Simulation summary

* Ge5Si9 [R3m], P substituting for Ge (site 5 of 5), 1 in 15: GGA-PBEsol lattice constant a 3.894 angstrom, lattice constant c 66.46 angstrom, average of the 4 shortest interatomic distances from the doping site 2.381 angstrom, volumetric strain based on volume per atom -0.591 %